DFT results

1. TaS₂(0001)/hexagonal CdS(101̄0): r²SCAN+rVV10 smallest cross-interface atomic separation 2.88 Å, interfacial dipole energy -0.0410 eV
2. PbSe(100)/Li₂S(110): r²SCAN+rVV10 W_sep 0.391 J m⁻², smallest cross-interface atomic separation 2.81 Å, interfacial dipole energy 0.108 eV
3. C2/m BaBiO3(001) on Imma Zn2SnO4(011) [spinel (111)], fit 4: r²SCAN+rVV10 with HSE06 band edges VBM of the film relative to the substrate 1.80 eV, CBM of the film relative to the substrate -0.425 eV
4. ML ZrSe₂ on a TiN(110) electrode: r²SCAN+rVV10 unrelaxed work of adhesion 1.55 J m⁻², interlayer spacing at the contact 2.50 Å, WF of the contact 3.07 eV, vacuum-level shift ΔE_vac upon sheet adsorption 1.91 eV
5. GaAs/Al0.3125Ga0.6875As0.625P0.375 on GaAs(001): HSE06 with spin–orbit coupling CBM of the second layer relative to the first layer 0.270 eV, VBM of the first layer relative to the second layer 0.293 eV, calculated band gap Eg of the first layer 1.30 eV, calculated band gap Eg of the second layer 1.87 eV
6. SrMnO₃(100)/triclinic HfZrO₄(001) [baddeleyite (001)]: r²SCAN+rVV10 W_sep 2.54 J m⁻², smallest cross-interface atomic separation 1.86 Å, interfacial dipole energy 1.29 eV
7. BaO(100)/Ba₂NF(101̄4) junction: r²SCAN+rVV10 with HSE06 band edges VBM of the film relative to the substrate -1.58 eV, CBM of the film relative to the substrate -0.190 eV
8. BaI₂(101)/CsF(110): r²SCAN+rVV10 W_sep 0.522 J m⁻², smallest cross-interface atomic separation 2.39 Å, interfacial dipole energy 1.82 eV
9. Y₂Ge₂O₇(001)/AgInTe₂(001): r²SCAN+rVV10 smallest cross-interface atomic separation 2.14 Å
10. SnSe(010) (Cmcm)/SiC(100) (F4̄3m), coincidence cell 2: r²SCAN+rVV10 smallest cross-interface atomic separation 2.18 Å, interfacial dipole energy -0.746 eV
11. CuBS₂(110)/InSe(0001) (P6̄m2): r²SCAN+rVV10 W_sep 0.244 J m⁻², smallest cross-interface atomic separation 3.36 Å, interfacial dipole energy -0.0362 eV
12. Sc₄SiTe₃ [P2/c, No. 13]: r²SCAN+rVV10 density ρ 5.08 g cm⁻³, energy above the lowest-energy combination of other phases 3 meV atom⁻¹, atomisation energy per atom 4.90 eV/atom, density of states at the Fermi energy 0.45 per eV per atom